First-principles data

Ba3SiAlSn2 (Imm2) by vdW-DF-cx -> density of electronic states g(E) within roughly 0.2 eV on either side of the Fermi level 0.540 states/eV per atom